Within r2SCAN, DyNi2B2 (I4/mmm, No. 139) is found to have a volume of 11.6 Å³/atom. Ba$_2$HfS$_4$ (I4/mmm) was studied in r2SCAN+rVV10, where its volume equals 27.3 Å³/atom. NiPdO$_4$ (P2/c) was studied in r2SCAN, where its volume equals 11.1 Å³/atom. Zn2SnS4 (I-42m) was studied in r2SCAN+rVV10, where its volume equals 22.0 Å³/atom.